Simulation summary

| crystal | symmetry | case | theory | net spin moment [μB/atom] |
|---|---|---|---|---|
| monoclinic Co₄Si₄VZr | C2/m | - | optB86b-vdW | 0.04 |
| hexagonal CrN₂Nb | P6̄m2 | on the lattice of NbVN2 | PBEsol | 0.15 |
| orthorhombic BiFeO₆PbTi | Imm2 | +1% biaxial strain in the (001) plane | r²SCAN | 0.50 |
| Co3InSi6 | R-3m | - | PBE | 0.00 |